formula; space group; case; theory; result
Ru2AgCuNi2; Pm; -; PBEsol+DMFT; "maximum PM-phase persistent d-shell moment 0.449 Bohr magnetons; largest instantaneous d-shell magnetic moment 1.604 Bohr magnetons; quasiparticle mass renormalization 1.577"
Cu2Pt2NiAl5; Amm2; -; PBEsol+DMFT; "maximum PM-phase persistent d-shell moment 0.019 Bohr magnetons; largest instantaneous d-shell magnetic moment 0.922 Bohr magnetons; quasiparticle mass renormalization 1.034"
GeNi2PY; No. 107; -; PBEsol+DMFT; "maximum PM-phase persistent d-shell moment 0.036 Bohr magnetons; largest instantaneous d-shell magnetic moment 0.972 Bohr magnetons"
CoFe; No. 187; neutral cobalt vacancy (VCo), supercell size: 36 atoms; PBEsol+DMFT; "maximum PM-phase persistent d-shell moment 1.827 Bohr magnetons; largest instantaneous d-shell magnetic moment 2.406 Bohr magnetons"
HfTaMn2; P4/mmm; -; PBEsol+DMFT; "maximum PM-phase persistent d-shell moment 0.273 Bohr magnetons; largest instantaneous d-shell magnetic moment 1.845 Bohr magnetons"
L12 Al3Ti(111); -; film 4.6 angstroms in thickness; PBEsol+DMFT; "maximum PM-phase persistent d-shell moment 0.406 Bohr magnetons; largest instantaneous d-shell magnetic moment 1.692 Bohr magnetons"
MnPSr; No. 129; iron substituting for manganese (FeMn), 1 in every 8 substituted; PBEsol+DMFT; "maximum PM-phase persistent d-shell moment 2.287 Bohr magnetons; largest instantaneous d-shell magnetic moment 2.826 Bohr magnetons"
NbCo4Ni; F-43m; -; PBEsol+DMFT; "maximum PM-phase persistent d-shell moment 0.497 Bohr magnetons; largest instantaneous d-shell magnetic moment 1.757 Bohr magnetons"
AlNbNi2; No. 123; -; PBEsol+DMFT; "maximum PM-phase persistent d-shell moment 0.131 Bohr magnetons; largest instantaneous d-shell magnetic moment 1.740 Bohr magnetons; quasiparticle mass renormalization 1.247"
RuO3; P6322; (11-20) surface, 4.7 Å film; PBEsol+DMFT; "maximum PM-phase persistent d-shell moment 0.272 Bohr magnetons; largest instantaneous d-shell magnetic moment 1.650 Bohr magnetons; quasiparticle mass renormalization 1.206"
TiNiSi-type CoGeMn; -; -; PBEsol+DMFT; "maximum PM-phase persistent d-shell moment 3.254 Bohr magnetons; largest instantaneous d-shell magnetic moment 3.465 Bohr magnetons"
ScTiIrCo; F-43m; Nb substituting for Ti, 1 in 8; PBEsol+DMFT; "maximum PM-phase persistent d-shell moment 0.703 Bohr magnetons; largest instantaneous d-shell magnetic moment 1.741 Bohr magnetons"